*SiH2OCH(CH2N(CH3)2)(CH3) dissociation to *dmap + *SiH2 on the Si termination of NiSi2(111), dmap: 1-dimethylamino-2-propoxide; rev-vdW-DF2 (remark: not checked against measurements); reaction energy relative to isolated adsorbed species, without coadsorbate interactions -0.02 eV
monoclinic HfO2 (P21/c), S on O's site next to interstitial H, charge -1, on the O site with 3 Hf at 2.04 to 2.14 Å, atom: S with 5 Hf at 2.38 to 3.14 Å and 9 O at 2.62 to 3.07 Å, part of the defect; HSE06 ΔSCF on r2SCAN geometries (remark: such values missed their lab check, which had only other elements); S 2p XPS chemical shift vs. S on the O site (q = 0) -0.21 eV
β-silicon nitride, Ti incorporated on the Si sublattice, net spin moment: 1 μB for charge -1, 2 μB for charge -2; r²SCAN (remark: such energies were too low in their lab check); Franck-Condon photoionization energy for electron release from charge -2 0.98 eV; classical (Franck-Condon) emission energy for radiative hole capture at charge -2 4.01 eV
HgCd2 (I4/mmm), relaxed using the r2SCAN functional; LAK; average Fermi velocity 14.0 ×10⁵ m/s
W (Im-3m), in shear on (112) along [-1-11], other stresses relaxed; r²SCAN; initial shear modulus 173 GPa
H-passivated Ge(100)-2×1 with each dimer atom bonded to one H, reaction Ge2H6 → GeH3* + GeH3*, 1.28 nm² supercell, gas pressure 10 Pa; transition-state theory on r2SCAN+rVV10 (remark: this method missed its lab check on sticking probabilities; with estimated vibrations); log10(A / s⁻¹) for the reaction from the adsorbed state at 250 °C 12.3; log10(k/s⁻¹) from the adsorbed state at 250 °C -11.7
amorphous In-Ga-Zn oxide (In:Ga:Zn = 1:2:1), Zn atom (neighbours O at 1.95, 1.95, 2.13 and 2.28 Å; nearest metal Zn at 2.93 Å; 2.0 Å from the defect) at an O vacancy (charge +1; the missing O was bonded to 1 In, 1 Ga and 1 Zn; nearest metals In at 1.9 Å, Zn at 2.0 Å, Ga at 2.7 Å, Zn at 3.4 Å and Ga at 3.5 Å); r²SCAN (remark: a learned potential made the glass; it may ionize in a larger cell; this form is never the stable one in HSE06); atomic s spin population ρ_s in the PAW sphere 0.032 electrons; p-orbital spin population in the atom's PAW sphere 0.023 electrons; d spin density integrated over the atom's PAW sphere 0.003 electrons
gas-phase dissociative electron attachment e⁻ + SnH2(OMe) → SnH2⁻ + OCH3; CCSD(T)//ωB97X-D3(BJ) (remark: not checked against measurements); minimum energy thermochemically required for the reaction at 0 K 1.03 eV